{"compound": "Ni₈Sn₂Sb (nickel tin antimonide)", "space_group": "No. 71", "system": "(001) facet, d_slab = 5.5 Å", "method": "r2SCAN meta-GGA", "electron work function [eV]": 4.55}